PET-OMat-S (machine-learned potential) gives Al₃Sc₂BN₆ [Cm] a volume of 11 Å³/atom.